Computed values

Task: estimate the r²SCAN+rVV10 result for Na3LuI6 (C2).
Answer: enthalpy of formation -1.5 eV atom⁻¹

Task: estimate the r²SCAN+rVV10 result for Bi5S8 (F-43m).
Answer: enthalpy of formation -0.3 eV atom⁻¹

Task: estimate the r²SCAN+rVV10 result for Mg3MnSe4 (P-43m).
Answer: enthalpy of formation -1.3 eV atom⁻¹

Q: What does r²SCAN give for Ni15GaGe4 (P4/mmm)?
A: The enthalpy of formation is -0.3 eV atom⁻¹.

Q: What does r²SCAN give for Fe7Ni5P4 (P1)?
A: The enthalpy of formation is -0.3 eV atom⁻¹.

Q: What does r²SCAN give for PrYCu2O4 (P-3m1)?
A: The enthalpy of formation is -2.5 eV atom⁻¹.

Q: What does r²SCAN give for HfZr5Zn4 (P4/mmm)?
A: The enthalpy of formation is -0.2 eV atom⁻¹.

Task: estimate the r²SCAN result for Cs2RbGaO3 (C2/m).
Answer: enthalpy of formation -1.7 eV atom⁻¹

Task: estimate the r²SCAN result for SrSiH (R-3m).
Answer: enthalpy of formation -0.5 eV atom⁻¹

Task: estimate the r²SCAN+rVV10 result for hexagonal CsMgPO4·6H2O.
Answer: enthalpy of formation -1.6 eV atom⁻¹

Task: estimate the r²SCAN+rVV10 result for C9H9Br3 (P-1).
Answer: enthalpy of formation -0.1 eV atom⁻¹

Q: What does r²SCAN give for SrCa5Zn4 (P4/mmm)?
A: The enthalpy of formation is -0.2 eV atom⁻¹.

Q: What does r²SCAN+rVV10 give for CsTcHBr6 (P-1)?
A: The enthalpy of formation is -0.9 eV atom⁻¹.

Task: estimate the r²SCAN result for Rb2BiMoO4(PO4) (Ibca).
Answer: enthalpy of formation -2.2 eV atom⁻¹

Task: estimate the r²SCAN result for Y2Ga2Al (Immm).
Answer: enthalpy of formation -0.7 eV atom⁻¹

Task: estimate the r²SCAN+rVV10 result for Rb2TiI4F2 (C2/m).
Answer: enthalpy of formation -2.0 eV atom⁻¹

Task: estimate the r²SCAN result for Hf2Pd2Ag2InAl (P-4m2).
Answer: enthalpy of formation -0.4 eV atom⁻¹

Task: estimate the r²SCAN result for Ba2GdBiO6 (C2/m).
Answer: enthalpy of formation -2.6 eV atom⁻¹

Q: What does r²SCAN give for TlNpF5 (Immm)?
A: The enthalpy of formation is -3.4 eV atom⁻¹.

Task: estimate the r²SCAN+rVV10 result for Sc2SbTe (R3m).
Answer: enthalpy of formation -1.2 eV atom⁻¹

Q: What does r²SCAN+rVV10 give for Ba3Po2Se (P-3m1)?
A: The enthalpy of formation is -2.0 eV atom⁻¹.

Q: What does r²SCAN+rVV10 give for NiAsTe4 (P2/m)?
A: The enthalpy of formation is 0.0 eV atom⁻¹.

Q: What does r²SCAN+rVV10 give for C14H22N8O12 (P-1)?
A: The enthalpy of formation is -0.3 eV atom⁻¹.

Task: estimate the r²SCAN result for Au9Sn (C2/m).
Answer: enthalpy of formation 0.0 eV atom⁻¹

Task: estimate the r²SCAN+rVV10 result for C20H28N6O6 (P-1).
Answer: enthalpy of formation -0.3 eV atom⁻¹

Q: What does r²SCAN+rVV10 give for FrAuS2 (Cmcm)?
A: The enthalpy of formation is -0.6 eV atom⁻¹.

Task: estimate the r²SCAN result for Ca2Ag2Sn3 (Cmcm).
Answer: enthalpy of formation -0.5 eV atom⁻¹

Q: What does r²SCAN give for NiIr3 (Imm2)?
A: The enthalpy of formation is 0.0 eV atom⁻¹.

Task: estimate the r²SCAN+rVV10 result for Rb2CeBiSe4 (P2/m).
Answer: enthalpy of formation -1.5 eV atom⁻¹

Q: What does r²SCAN give for Pd5Cu4Al (P4/mmm)?
A: The enthalpy of formation is -0.3 eV atom⁻¹.

Q: What does r²SCAN give for Sc2Co5P3 (Cmc21)?
A: The enthalpy of formation is -0.8 eV atom⁻¹.

Task: estimate the r²SCAN result for YMnZn11 (C2/m).
Answer: enthalpy of formation -0.2 eV atom⁻¹